Calculated properties

Formula & Case & Method & Remark & Thermochemical threshold energy at 0 K [eV] \\
\hline
dissociative electron ionisation of an isolated H$_{2}$SO$_{4}$ molecule into SO$_{2}$(OH)⁺, neutral OH and 2 outgoing electrons & parent molecule: sulfuric acid & PBE0-D3(BJ)//ωB97X-D3(BJ) & not checked against measurements & 13.38 \\
gas-phase dissociative electron attachment e⁻ + Li(dmae) → Li + dmae⁻ & dmae: 2-dimethylaminoethoxo & CCSD(T)//ωB97X-D3(BJ) & not checked against measurements & 2.55 \\